With DFT (r2SCAN), we obtain for MgBeAl2Si2N6 in P21 a magnetic moment of 0.0 μB per atom.